Simulation summary

gaseous CoCp(C2Me2)(CO)⁺, doublet, cation of: (2-butyne)(carbonyl)(cyclopentadienyl)cobalt; PBE0-D3(BJ)//ωB97X-D3(BJ); electronic energy of the quartet relative to the doublet: 0.55 eV